transition-state theory on rev-vdW-DF2//r2SCAN+rVV10 gives the reaction BuSH → C4H9S* + H* (by C-H scission; BuSH = butanethiol) on bare (111) face of rhodium (supercell area 0.99 nm², p_gas = 10 Pa) (remark: this method missed its lab check on sticking probabilities; a lower path may exist; its electronic state is in doubt; r2SCAN+rVV10's magnetism here may be an artefact; with estimated vibrations) a log10 of the rate constant of the reaction from the adsorbed state in s⁻¹ (250 °C) of 7.3.
DFT-HSE06 gives B_Ge in α-germanium monoselenide in #62 (chemical potentials referenced to the elemental phases) (remark: not checked against measurements) a formation energy with Fermi level in mid gap of 1.42 eV, a most stable charge with Fermi level in mid gap of 1 e, a formation energy with Fermi level at valence band top (charge +1) of 0.74 eV and a formation energy with Fermi level at valence band top (charge -1) of 2.62 eV.
rev-vdW-DF2 gives cyclo[CH2CH2CHCHCH] adsorbed on Ni/Si-terminated NiSi(010) (axes b < a < c) (remark: this method missed its lab check) a formation energy (against CH4(g) and H2(g)) of 3.61 eV.
HSE06-D3(BJ) on r2SCAN+rVV10 geometries predicts that a bilayer van der Waals heterostructure of WS2 on MoS2 with parallel alignment and AbA CaC stacking order (registry given bottom first, anions in caps, strained to a shared lattice constant a) (remark: not checked against measurements) has an electrostatic potential step (vacuum above minus below) of 72.8 mV.
transition-state theory on RPBE with r2SCAN+rVV10's prefactor gives an isolated Ta adatom on W(110) (remark: the same calculation in r2SCAN+rVV10 missed its lab check on barriers) a rate per path of hopping in the easiest direction (25 °C) of 1.0 s⁻¹, a rate per path of hopping in the easiest direction (100 °C) of 280 s⁻¹, a rate per path of hopping in the easiest direction (250 °C) of 170000 s⁻¹ and a rate per path of hopping in the easiest direction (400 °C) of 5.9e+06 s⁻¹.
RPBE + Boltzmann transport gives 211 MAX phase vanadium aluminum carbide (remark: the same calculation in r2SCAN missed its lab check) an electron mean free path at 295 K, as ρλ over the phonon-limited resistivity (along a) of 6.70 nm, an electron mean free path at 295 K, as ρλ over the phonon-limited resistivity (along c) of 5.49 nm, a current-weighted electron mean free path at 295 K (along a) of 7.68 nm and a current-weighted electron mean free path at 295 K (along c) of 6.17 nm.
r2SCAN+rVV10 predicts that CHF3 on Ge(100)-(2×1) with each dimer atom capped by a single Cl (adsorbed without dissociation, 0.78/nm²) has a shortest nonbonded distance from adsorbate F to surface Cl of 3.26 Å, a largest change in C-F bond length on adsorption of 0.002 Å and a largest change in C-H bond length on adsorption of 0.000 Å.
a collision-limit estimate on r2SCAN-D4//PBE0-D3(BJ) with Lindemann falloff gives the gas-phase reaction Pt(CH3)3Cp → Pt(CH3)3 + Cp (remark: not checked against measurements) a log10 of an upper bound on the rate constant in s⁻¹ (300 °C, in 100 Pa of N2) of -5.1.
r2SCAN+rVV10 predicts that the reaction Hf(NMe2)4 → HfC8H24N4(H)* (in which the surface's O-H bond parts, with what it took from the surface in brackets; Hf(NMe2)4 = tetrakis(dimethylamido)hafnium) at a full inhibitor layer of 2,2,6,6-tetramethyl-3,5-heptanedione (enol) (bound by Hthd + OH* → C11H19O2* + H2O; 1.7 per nm²) on amorphous HfO2 with 6.7 OH/nm² (1.19 nm² supercell) (remark: one patch of a glass that a learned potential made) has a Bader charge of the reacting O atom at the transition state of -1.34 e, a Bader charge of the reacting H atom at the transition state of 0.56 e and a Bader charge of the reacting N atom at the transition state of -1.21 e.
rev-vdW-DF2//r2SCAN+rVV10 predicts that the reaction BH3(g) → BH2* + H* (dissociative adsorption) at the two atoms of one dimer (bare Si and bare Si) on clean Si(001)-(2×1) with one subsurface Ge atom just below the reaction site (2.36 nm² surface cell) (remark: r2SCAN+rVV10 missed its lab check on barriers) has an activation barrier (from the adsorbed state) of 0.06 eV, a transition-state energy (relative to the separated reactants) of -1.88 eV and a reverse barrier of 0.04 eV.
rev-vdW-DF2//r2SCAN+rVV10 gives the reaction C3H9Si* + NH3 → C3H11NSi + H* at a full inhibitor layer of (dimethylamino)trimethylsilane (bound by SiMe3(NMe2) + H* → SiC3H9* + C2H7N; 2.8 per nm²) on amorphous SiO2 with 4.1 OH/nm² (1.45 nm² supercell) (remark: r2SCAN+rVV10 missed its lab check on layers' densities and losses; one patch of a glass that a learned potential made; the slab has a lower form) an activation barrier (from the adsorbed state) of 1.17 eV, a transition-state energy (relative to the separated reactants) of 0.88 eV, a reaction energy (from the separated reactants to the adsorbed products) of 0.21 eV, a reaction energy (from the separated reactants to the separated products) of 1.04 eV and a desorption energy of the gaseous product of 0.83 eV.
PBEsol ΔSCF on HSE06 geometries gives the mean line of the regular O atoms inside the amorphous SiO2 on the channel's lower face in a stack of HfO2/SiO2 on Si0.75Ge0.25(001) strained to Si (remark: one small model of the interface; the alloy is an ordered stand-in; includes this model's interface dipole) a core-level O 1s binding-energy shift (relative to the mean line inside the amorphous SiO2 on the channel's upper face) of 0.03 eV.
detailed balance with unit sticking on r2SCAN+rVV10//rev-vdW-DF2 predicts that CH4 adsorbed on Al/Co-terminated CoAl(110) (remark: the same calculation in rev-vdW-DF2 missed its lab check on binding energies; the slab's lower magnetic state isn't used) has a log10 of the desorption rate constant in s⁻¹ (200 °C) of 11.5, a log10 of the desorption rate constant in s⁻¹ (300 °C) of 11.5 and a log10 of the desorption rate constant in s⁻¹ (400 °C) of 11.5.
B2GP-PLYP-D3(BJ)//ωB97X-D3(BJ) gives the gas-phase dissociative ionization e⁻ + IrCp → Ir⁺ + Cp + 2 e⁻ (remark: not checked against measurements; includes a large, rough spin-orbit shift; a ground state's spin is unsure) a thermochemical threshold energy at 0 K of 11.89 eV.
PBE0-D3(BJ) predicts that gaseous Si(NMe2)3(hmds) (hmds: bis(trimethylsilyl)amido) has a shortest Si-N distance (centre to ligand) of 1.722 Å, a longest Si-N distance (centre to ligand) of 1.738 Å, an intrinsic atomic orbital charge on the central Si of 1.48 e and a Bader charge on the central Si of 3.15 e.
DFT-HSE06 predicts that near-interface oxygen vacancy in a-Al2O3/a-SiO2 (0.5 Å from interface 1 in a-SiO2, coordinated by 1 Al and 1 Si) (remark: one site in one model; shallow levels aren't counted) has a stable charge with the Fermi level at the VBM of amorphous Al2O3 of 2 e and a stable charge with the Fermi level at the CBM of amorphous Al2O3 of 0.00 e.
CCSD(T)//ωB97X-D3(BJ) predicts that gaseous SiEt2Cl2 (name: dichlorodiethylsilane) (remark: the ion is at best metastable) has an adiabatic electron affinity of -0.12 eV.
DD-r2SCAN gives N on O's site in β-Ga2O3 in C2/m (on the O site with 4 Ga neighbours at a mean 2.01 Å, net spin 1 μB at charge 0 and 0 μB at charge -1, in a metastable form at charge 0) (remark: such values missed their lab check) a relaxation energy (charge 0, from the geometry of charge -1) of 1.38 eV, a Huang Rhys factor (charge 0, from the geometry of charge -1) of 41, an effective phonon energy (charge 0, along the 0/-1 configuration coordinate) of 29 meV, a relaxation energy (charge -1, from the geometry of charge 0) of 1.71 eV, a Huang Rhys factor (charge -1, from the geometry of charge 0) of 38 and an effective phonon energy (charge -1, along the 0/-1 configuration coordinate) of 41 meV.
r2SCAN+rVV10 predicts that Gd-doped wurtzite Al0.83Sc0.17N with Gd on 12.5% of cation sites (fully relaxed, one Al34Sc8Gd6N48 SQS, lowest unconstrained polarization switching pathway found for 48 f.u.) (remark: 4f levels left out) has a volume per cation site (at the transition state) of 24.14 Å³, a c/a ratio (at the transition state) of 1.574 and a theoretical band gap (at the transition state) of 3.10 eV.
LC-ωPBE-D3(BJ)/SMD//B3LYP-D4 predicts that Si-H cleavage by OH⁻(aq) in SiH3-H (1 M etchant, 3 more waters treated explicitly, associative channel) (remark: this method missed its lab check) has a Gibbs energy of the reactant complex relative to the separated reactants (25 °C) of 28.2 kJ/mol, a Gibbs energy of the first transition state relative to the separated reactants (Si-O forms, 25 °C) of 56.3 kJ/mol, a Gibbs energy of the first intermediate relative to the separated reactants (adduct, 25 °C) of 42.4 kJ/mol, a Gibbs energy of the second transition state relative to the separated reactants (Si-H breaks, 25 °C) of 72.5 kJ/mol, a Gibbs energy of the second intermediate relative to the separated reactants (with the bond broken and a new group on the center, 25 °C) of 51.9 kJ/mol and a Gibbs energy of the third transition state relative to the separated reactants (H transfer, 25 °C) of 54.4 kJ/mol.
optB88-vdW//rev-vdW-DF2 gives the reaction HBr* + O* → OH* + Br* on Mo(321) (remark: the same calculation in rev-vdW-DF2 missed its lab check) an activation barrier from the separately adsorbed reactants of 0.05 eV.
r2SCAN-D4//PBE0-D3(BJ) gives the gas-phase reaction Si(CH3)3(OCH(CH2N(CH3)2)(CH3)) → Si(CH3)3(OCHCH3) + CH3N(CH2)CH3 (remark: not checked against measurements) a reaction enthalpy at 298 K of 285.7 kJ/mol.
r2SCAN with spin–orbit coupling + Boltzmann transport with a constant relaxation time gives trigonal Pd13Tl9 in #164 (crystal structure from r2SCAN) (remark: the same calculation in r2SCAN missed its lab check on Hall coefficients for a constant mean free path; a component's sign depends on the scattering that is assumed) an ordinary weak-field Hall coefficient at 295 K (negative if electron-like) (field along a) of -3.05 ×10⁻¹⁰ m³/C, an ordinary weak-field Hall coefficient at 295 K (negative if electron-like) (field along c) of -0.516 ×10⁻¹⁰ m³/C and an ordinary weak-field Hall coefficient at 295 K (negative if electron-like) (averaged over directions) of -2.20 ×10⁻¹⁰ m³/C.
HSE06 on r2SCAN+rVV10 geometries predicts that the 180° domain wall on (31-40) in wurtzite ZnO (an IDB* with a kink every 3½ cells, whose step moves those kinks, at +2% biaxial strain across the polar axis) (remark: not checked against measurements) has a wall energy of 141.9 mJ/m² and a barrier for the whole wall to move one step of 48.7 mJ/m².
RPBE + a wind-force scattering model predicts that the jump of one host Al atom into a neighboring Al vacancy in IrAl in Pm-3m (2.99 Å jump with fractional vector 1, 0, 0) (remark: the same calculation in r2SCAN missed its lab check; the scattering model may not suit this case; the calculated sign isn't robust; its sign is often wrong in transition metals) has an electron-wind coefficient K, the wind's effective charge times the resistivity (negative if pushed along the electron flow) (current along the jump) of 1 μΩ cm.
r2SCAN with spin–orbit coupling + Boltzmann transport with a constant mean free path gives LaPd in Cmcm (r2SCAN structure, axes a < c < b) (remark: not checked against measurements) a transverse orbital magnetoresistance Δρ/ρ (averaged over three axes, with field times mean free path at 100 T nm) of 1.4 %, a transverse orbital magnetoresistance Δρ/ρ (averaged over three axes, with field times mean free path at 1000 T nm) of 32 %, a longitudinal orbital magnetoresistance Δρ/ρ (averaged over three axes, with field times mean free path at 100 T nm) of 0.62 % and a longitudinal orbital magnetoresistance Δρ/ρ (averaged over three axes, with field times mean free path at 1000 T nm) of 16 %.
rev-vdW-DF2 predicts that WS2 (6 layers, stacked AbA BcB CaC AbA BcB CaC) (stacking notation starts at the bottom, capitals mark anions) (remark: not checked against measurements) has a mean electrostatic potential at layer 2's atoms minus layer 1's (from the bottom) of -52.3 mV, a mean electrostatic potential at layer 3's atoms minus layer 2's (from the bottom) of -60.9 mV, a mean electrostatic potential at layer 4's atoms minus layer 3's (from the bottom) of -61.1 mV, a mean electrostatic potential at layer 5's atoms minus layer 4's (from the bottom) of -61.2 mV and a mean electrostatic potential at layer 6's atoms minus layer 5's (from the bottom) of -68.8 mV.
rev-vdW-DF2 gives the rearrangement of Ti(NH2)Cl3* into Ti(HCl)(NH)Cl2* on the N/Ti termination of TiN(100) (remark: this method puts whole depositions too far uphill) a reaction energy (each species adsorbed separately) of 2.42 eV.
ωB97M-V/SMD//B3LYP-D4 gives the second intermediate in the aqueous cleavage of the Si-O bond of Si(OH)2-O in the ring Si(OH)2O(SiH2O) (a cluster model of strained SiO2) by water (3 further explicit waters, in pure water, associative path; at this point: adduct) a Si-O Wiberg bond order (bond to the leaving group) of 0.48, an intrinsic atomic orbital charge on the central Si of 1.86 e and an intrinsic atomic orbital charge on the leaving O of -1.08 e.
DFT-HSE06 predicts that wurtzite AlN with 4.17% Mg and 4.17% Si on the cation sublattice (fully relaxed, single Al44Mg2Si2N48 SQS) (remark: the same calculation in r2SCAN+rVV10 missed its lab check) has an electromechanical coupling kt² of 7.0 %.
DFT-r2SCAN predicts that an H atom (neighbours Zn at 1.63 Å (which has 3 O), Zn at 1.72 Å (3 O); nearest O at 2.42 and 2.96 Å) at an O vacancy holding one H (charge +1; as H on metal; the missing O was bonded to 4 Zn; nearest metals Zn at 1.9 Å, Zn at 2.0 Å, Zn at 2.0 Å, Zn at 2.8 Å and Zn at 3.1 Å) in amorphous In-Zn-O with In:Zn = 1:5 (remark: such values missed their lab check, which had only other elements; a learned potential made the glass) has a quadrupole coupling C_Q of ²H of 0.055 MHz and a field-gradient asymmetry η of 0.63.
r2SCAN with HSE06 band edges gives K_i in CuAu-ordered Ga0.5Al0.5As in #115 (atomically ordered alloy) (remark: the carriers may be the host's own; a lower state may be missing; a further charge may be stable) an only stable charge of 1 e.